{"formula": "perovskite potassium trifluoronickelate", "sg": "Pm-3m", "xc": "r2SCAN+U", "electric field gradient Vzz at K [×10²¹ V/m²]": 0.00, "electric field gradient Vzz at Ni [×10²¹ V/m²]": 0.00, "electric field gradient Vzz at F [×10²¹ V/m²]": 10.8, "electric field gradient asymmetry η at the fluorine nucleus": 0.00}
{"formula": "K4Mo5O15(SeO3)2·2H2O", "sg": "C2", "xc": "r2SCAN shifted to the HSE06 gap", "photon energy at which the direct absorption coefficient reaches 1 μm⁻¹ [eV]": 4.20, "theoretical blueshift of the absorption onset from the bandgap [eV]": 0.05, "photon energy at which the direct absorption coefficient reaches 10 μm⁻¹ [eV]": 4.94, "direct-transition absorption coefficient α(589 nm) [per μm]": 0.00, "ideal solar cell efficiency η (thickness L = 0.5 μm, direct absorption) [%]": 0.0}
{"formula": "Au3Sb2F18", "sg": "P21/c", "xc": "r2SCAN+rVV10 shifted to the HSE06 gap", "long-wavelength refractive index": 1.69, "clamped-ion dielectric permittivity ε(∞)": 2.86, "n(589 nm)": 1.76, "long-wavelength Δn": 0.183, "birefringence at 589 nm": 0.242, "photon energy at which the direct absorption coefficient reaches 1 μm⁻¹ [eV]": 2.69}
{"formula": "Y6CuS5", "sg": "C2/m", "xc": "r2SCAN", "lightness (L*)": 77, "a* (CIELAB colour)": -1, "CIELAB b*": 23, "CIE 1976 a,b chroma": 23}
{"formula": "Nb4SnC2As", "sg": "P-6m2", "xc": "r2SCAN", "volume-specific absorption cross-section σ_abs/V of a small sphere in H₂O (400–700 nm) [μm²/μm³]": 14, "volume-specific absorption cross-section σ_abs/V of a small sphere in H₂O (700–1350 nm) [μm²/μm³]": 5.5}
{"formula": "Pt5BaGe3", "sg": "Cmcm", "xc": "r2SCAN", "average net Bader charge per Ba atom [e]": 1.37, "average net Bader charge per Pt atom [e]": -0.60, "average net Bader charge per Ge atom [e]": 0.54}
{"formula": "Au3LaSi", "sg": "I4mm", "xc": "r2SCAN", "volume-specific absorption cross-section σ_abs/V of a small sphere in H₂O (400–700 nm) [μm²/μm³]": 26, "volume-specific absorption cross-section σ_abs/V of a small sphere in H₂O (700–1350 nm) [μm²/μm³]": 3.9}
{"formula": "Co3MnP4", "sg": "Pm", "xc": "r2SCAN", "local magnetic moment on Mn [μB]": 1.04}
{"formula": "LuRb2Si4O10F", "sg": "P21/m", "xc": "HSE06", "theoretical minimum direct energy gap [eV]": 6.75, "theoretical E_gap with SO coupling [eV]": 6.44}
{"formula": "Tl2NaRbBr4", "sg": "P2/m", "xc": "r2SCAN+rVV10", "formation energy relative to the convex hull [meV atom⁻¹]": 50, "energy of cohesion [eV/atom]": 2.95, "theoretical density [g/cm^3]": 5.01, "ΔEf with SOC [eV/atom]": -1.329}
{"formula": "Bi2In2La5", "sg": "Cmce", "xc": "r2SCAN+rVV10", "plasma energy ħω_p [eV]": 1.12, "root-mean-square Fermi velocity [×10⁵ m/s]": 1.55, "resistivity–mean free path product (ρλ) [×10⁻¹⁶ Ω m²]": 66.8, "ωp,min [eV]": 1.01, "largest principal plasma frequency [eV]": 1.21, "product of resistivity and electron mean free path along the most favourable axis [×10⁻¹⁶ Ω m²]": 58.9}
{"formula": "C21H30AuF6Sb", "sg": "R3", "xc": "r2SCAN+rVV10", "energy separation between the two highest valence bands [eV]": 0.00}
{"formula": "Sr4Sn5Si2", "sg": "P2/m", "xc": "r2SCAN", "reflectivity (450 nm) [%]": 47, "reflectivity (550 nm) [%]": 47, "reflectivity (633 nm) [%]": 47, "reflectivity (650 nm) [%]": 47}
{"formula": "scandium tellurate (Sc2TeO6)", "sg": "P42/mnm", "xc": "HSE06", "theoretical minimum direct energy gap [eV]": 4.35, "theoretical E_gap with SO coupling [eV]": 4.35, "theoretical lowest direct bandgap including spin-orbit interaction [eV]": 4.35}
{"formula": "SrCuIn4", "sg": "Cmcm", "xc": "r2SCAN", "modulus of rigidity (G) [GPa]": 26.8, "Young's modulus (Y) [GPa]": 68.3, "lateral contraction ratio ν": 0.27, "theoretical density [g/cm^3]": 6.95, "K [GPa]": 50.3, "universal elastic anisotropy (AU)": 0.34}
{"formula": "Ga2Cu3Ca2", "sg": "C2/m", "xc": "r2SCAN", "imaginary dielectric function ε2 (interband only) at 0.5 eV": 73, "imaginary dielectric function ε2 (interband only) at 0.75 eV": 51, "imaginary dielectric function ε2 (interband only) at 1 eV": 47, "imaginary dielectric function ε2 (interband only) at 1.25 eV": 28, "imaginary dielectric function ε2 (interband only) at 1.5 eV": 18, "imaginary dielectric function ε2 (interband only) at 2 eV": 12}